Computed values

At the optB88-vdW level, a two-dimensional crystal of aluminum chloride AlCl₃ in C2/m, no. 12 (N = 2 layers) shows an ionization potential (IP) of 8.10 eV.